DFT results

compound	symmetry	system	functional	result
Ga2Mn3Si	Cmmm	-	HSEsol	theoretical bandgap energy 0.00 eV
Pt4Rh3	Immm	at 4 GPa	DFT (r2SCAN)	atomic volume 14.5 Å3/atom